[EAM (force field)] Ag₄Au₅Cu [P2/m]: volume = 16.3 Å³/atom
[DFT (r2SCAN)] BrCaO₆Rh [P312], +1.2% biaxial strain in the (0001) plane: volume = 12.5 Å³/atom
[PET-MAD-S 1.6 (machine-learned potential)] AuF₆Ta [P4₂/mcm]: volume = 14.8 Å³/atom
[DFT (r2SCAN)] BaFeO₆Y₂ [R3̄]: volume = 14.8 Å³/atom